GGA-PBEsol run on tetragonal Lu3Rh2Pt (space group P4/mmm) finished: volume = 18.5 A^3/atom
r²SCAN run on tetragonal Ba2Pt4GeSb3 (space group P-4m2), +0.8% biaxial strain in the (110) plane finished: strain perpendicular to the (110) plane = -0.934 %
GGA-PBEsol run on tetragonal Ta8AlP3 (space group P422) finished: volume = 15.6 A^3/atom
r²SCAN run on monoclinic Zr3RuSi3 (space group C2/m) finished: volume = 17.2 A^3/atom
HSE run on orthorhombic Mn4Fe5Si3 (space group Imm2) finished: volume = 12.7 A^3/atom
GGA-PBEsol run on CrGaF6 (space group R-3) (remark: doubtful) finished: hole effective mass (harmonic mean over directions) = 6.210 m₀
PET-MAD-S 1.6 (machine-learned potential) run on orthorhombic Sc6Zn5In (space group Cmmm) (remark: without LO-TO splitting) finished: highest optical phonon frequency at Γ = 237 1/cm
MACE-MPA-0 (machine-learned potential) run on rhombohedral Nb2TiZr2N5 (space group R3m) finished: formation enthalpy = -1.42 eV/atom
SCAN+rVV10 run on Hf4TeSe3 (space group C2), +1.6% biaxial strain in the (010) plane, other dimensions held finished: elastic strain energy = 9.929 meV atom⁻¹, average in-plane normal stress (+ tensile, − compressive) = 4.783 GPa
r²SCAN run on tetragonal YGeTaO6 (space group P42nm) finished: hole effective mass (harmonic mean over directions) = 2.368 m₀, polycrystalline shear modulus in the Voigt-Reuss-Hill approximation = 98.57 GPa, modulus of elasticity (Hill average) = 256.1 GPa, elastic stiffness coefficient c11 = 285.1 GPa, elastic stiffness coefficient c12 = 180.3 GPa
GGA-PBEsol run on monoclinic Ca2CoTeO6 (space group P21/c), spins alternating (001) planes finished: net magnetization = 0.00 μ_B/atom
r²SCAN run on ilmenite-type CuVO3 (space group R-3) finished: length of lattice vector a = 4.935 Å, c-axis length = 14.06 Å, ρ = 5.458 g cm⁻³, mean NN distance = 1.830 Å, distance from oxygen to the closest atom in its first coordination shell = 1.781 Å, longest center-to-vertex distance in the O coordination polyhedron = 2.236 Å
HSE run on orthorhombic Ti2Pt3 (space group Cmcm) finished: calculated E_gap = 0.00 eV
LDA (VWN) run on orthorhombic HfAlGe (space group Cmcm), +1.5% biaxial strain in the (001) plane finished: DOS within ~0.2 eV of E_F = 0.423 states/eV per atom
GGA-PBEsol run on rhombohedral MgTiCl6 (space group R-3) finished: bulk modulus B = 26 GPa
SevenNet-0 (machine-learned potential) run on trigonal Co2AgAl3 (space group P3m1) finished: elastic stiffness coefficient c44 = 28.29 GPa, ν_H = 0.370, longitudinal sound velocity v_l (polycrystalline) = 5.475 km/s, shear sound speed (polycrystalline) = 2.489 km/s, elastic Debye temperature θ_D = 340.7 K
PET-MAD-S 1.6 (machine-learned potential) run on CaHfN2 (space group I41/amd) finished: volume = 12.8 A^3/atom
r²SCAN run on monoclinic KH3NBr (space group P21) (remark: doubtful) finished: hole effective mass (harmonic mean over directions) = 5.421 m₀
GGA-PBEsol run on orthorhombic CoPt6Mn5 (space group Cmmm) finished: net magnetization = 1.81 μ_B/atom
G0W0+BSE run on monoclinic SiGe5O12 (space group Cm), at 6 GPa finished: n at 589 nm including e–h interaction = 1.692
r²SCAN run on monoclinic BePbPSb (space group Cc) finished: calculated E_gap = 0.00 eV
PET-OMAD-S (machine-learned potential) run on tetragonal HfTiNbSn (space group P4mm) finished: elastic stiffness coefficient c44 = 60.44 GPa, ν_H = 0.351, longitudinal sound velocity v_l (polycrystalline) = 4.206 km/s, shear sound speed (polycrystalline) = 2.016 km/s, elastic Debye temperature θ_D = 252.8 K
r²SCAN run on Zn6NAsBi2 (space group Fm-3m) finished: volume = 18.9 A^3/atom
r²SCAN run on hexagonal Hf6CrSn2 (space group P-62m), +3.6% biaxial strain in the (10-10) plane, other dimensions held finished: mean NN distance = 2.838 Å, distance from chromium to the closest atom in its first coordination shell = 2.603 Å, longest center-to-vertex distance in the Cr coordination polyhedron = 2.668 Å